Calculations on a Ga atom (bonded to 4 O; 3.95 Å from the defect) at interstitial H (charge -1; as H on metal; nearest metals Ga at 1.6 Å, Zn at 1.8 Å, Ga at 3.0 Å, Ga at 3.3 Å and Zn at 3.4 Å) in amorphous phase of In-Ga-Zn-O with 1:3:2 cation stoichiometry with LAK on r2SCAN geometries (remark: such values missed their lab check; a learned potential made the glass; usually not the lowest form at this charge) yield a quadrupole coupling C_Q of ⁷¹Ga of -12.2 MHz. With r2SCAN on HSE06 geometries, we obtain for an O-on-As substitution next to a Ga vacancy defect (OAs–VGa) in zincblende gallium monoarsenide (charge 0, spin 1, about Cs symmetry, nucleus: As with 4 Ga at 2.45 to 2.49 Å, 6.77 Å from the atom with the most spin, mean of 2 alike) (remark: the isotropic part lacks core polarization; in a test radical the isotropic part was over 25% off the all-electron value) an isotropic ⁷⁵As hyperfine coupling a of 13.9 MHz and an axial ⁷⁵As hyperfine coupling b (A∥ = a + 2b) of 5.58 MHz.